With GGA-PBEsol, we obtain for a two-dimensional (2D) nanosheet of Hf2 S4 Se1 Te3 V2 (remark: doubtful) an E_vac − EF of 5.05 eV.
Calculations on the tetragonal Sb4 Ta5(001) surface (#87) (7.0 Å film) with GGA-PBEsol yield an E_vac − EF of 4.50 eV.
With GGA-PBEsol, we obtain for the tetragonal Pt5 Ru3(110) surface (#123) (9.6 Å film) an E_vac − EF of 5.47 eV.
With v2-sregTM, we obtain for the tetragonal Mg2 Sc2 Zr1(001) surface (#139) (11.0 Å film) an E_vac − EF of 3.14 eV.
Calculations on a (110) film of SrLa4Ag5 (about 8 Å thick) with GGA-PBEsol yield an E_vac − EF of 2.96 eV.
Calculations on the rhombohedral Cr1 Ir2 Pd1(101̄0) surface (#166) (7.7 Å film) with HSE yield an E_vac − EF of 4.83 eV.
Calculations on the orthorhombic Al1 La3 O1(100) surface (#63) (5.7 Å film) with r²SCAN yield an E_vac − EF of 2.36 eV.
Calculations on a thin (101̄0)-oriented layer of Al5 V1 (about 13 Å thick ({11-20} on the underlying hexagonal axes)) with GGA-PBEsol yield an E_vac − EF of 3.95 eV.
Calculations on the orthorhombic Ga1 Pd2 Sr2(100) surface (#43) (10.1 Å film) with SG4 yield an E_vac − EF of 2.78 eV.
Calculations on the monoclinic Bi3 Ca2 In2(001) surface (#12) (10.5 Å film) with EV93 yield an E_vac − EF of 3.45 eV.
With r²SCAN, we obtain for a thin (101̄0)-oriented layer of As2 Ga1 Y6 (about 14 Å thick (on the ordered crystal's own axes), with La for the outermost Y) an E_vac − EF of 2.79 eV.
Calculations on the hexagonal Ag1 Hf1 Zn1(112̄0) surface (#187) (4.5 Å film) with r²SCAN yield an E_vac − EF of 4.32 eV.
Calculations on the rhombohedral Pt3 Te8(0001) surface (#148) (3.6 Å film) with GGA-PBEsol (remark: doubtful) yield an E_vac − EF of 3.88 eV.
Calculations on the (11-20) surface of Nb4C2SiGe (P-6m2) (4.8 Å film) with r2SCAN+D3(BJ) yield an E_vac − EF of 4.07 eV.
Calculations on the orthorhombic Ca1 Cu1 P2(100) surface (#63) (10.2 Å film) with DFT-LDA yield an E_vac − EF of 3.86 eV.
With GGA-PBEsol, we obtain for the tetragonal In1 Pd2 Y2(100) surface (#127) (3.8 Å film) an E_vac − EF of 3.19 eV.